Calculated properties

Formula; Symmetry; System; Method; Remark; Result; experimental value
β-NaS; -; +1% uniaxial strain along [0001]; PBE+D3(BJ); -; theoretical Eg (direct) 1.217 eV; -
rhombohedral Pb2SnTiO6; R3m; +1% biaxial strain in the (0001) plane; PBE; -; "strain-induced change in total energy 2.092 meV per atom; mean biaxial stress (tension positive) 2.726 GPa"; -
monoclinic ordered Cs0.5Rb0.5Br4; Pc; -; HSE06; -; theoretical Eg 3.22 eV; -
orthorhombic ordered W0.5Mo0.5O2; Cmmm; +0.75% uniaxial strain along [010]; PBE; -; "density of states at the Fermi level 0.296 states/eV per atom; strain-induced change in total energy 1.132 meV per atom; σ (uniaxial, tension positive) 4.396 GPa"; -
monoclinic ordered Hf0.5Ti0.5O2; Pc; -; LDA; -; "lattice parameter along the a axis 4.891 angstrom; b 4.907 angstrom; unit cell dimension c 5.248 angstrom; ρ 7.712 g cm⁻³; average nearest-neighbor distance ⟨dNN⟩ 1.900 angstrom; conventional unit cell angle β 96.92 °"; Hf0.5Ti0.5O2 (Pbcn): density 7.21 g/cm³
hexagonal YP2; P6/mmm; -; PET-MAD-S 1.6 (machine-learned potential); -; mean atomic volume 18.6 A^3/atom; -
monoclinic ordered PbSe0.4Te0.6; C2/m; -; GFN1-xTB (tight binding); -; mean atomic volume 28.4 A^3/atom; -
hexagonal EuCrAl3; P63/mmc; -; PBE+U; -; net magnetization 0.00 μ_B/atom; -
rock-salt YN; Fm-3m; -; HSE06; -; theoretical Eg 1.13 eV; band gap 1.5 eV
Pt2SiGe; Pmc21; -0.75% uniaxial strain along [100]; PET-OMAD-S (machine-learned potential); -; mean atomic volume 15.5 A^3/atom; -
tetragonal ordered Hf0.5Ti0.5Se2; P-4m2; at 6 GPa; PBEsol; -; "lattice parameter along the a axis 4.401 angstrom; unit cell dimension c 6.362 angstrom; ρ 7.306 g cm⁻³; average nearest-neighbor distance ⟨dNN⟩ 2.568 angstrom; shortest center-to-vertex distance in the Se coordination polyhedron 2.539 angstrom; distance from selenium to the furthest atom in its first coordination sphere 3.293 angstrom"; -
rhombohedral W2CSi; R-3m; -; PET-OMAD-S (machine-learned potential); -; mean atomic volume 12.5 A^3/atom; -
orthorhombic ordered Mg0.5Cd0.5Te; Pmn21; -; vdW-DF; doubtful: it includes the strain energy of another functional's geometry; E_form -0.71 eV atom⁻¹; -
hexagonal Si3P4; P63; -; PET-OMat-S (machine-learned potential); -; E_form 0.05 eV atom⁻¹; -
GeSe; -; sheet, +2% biaxial strain in its plane; PBE; -; "average nearest-neighbor distance ⟨dNN⟩ 2.536 angstrom; z_max − z_min of the atomic positions 2.559 angstrom; shortest center-to-vertex distance in the Se coordination polyhedron 2.536 angstrom; distance from selenium to the furthest atom in its first coordination sphere 2.679 angstrom"; -
tetragonal ordered Ge0.5Sn0.5F2; P4/nmm; -; r2SCAN; -; theoretical Eg 2.95 eV; -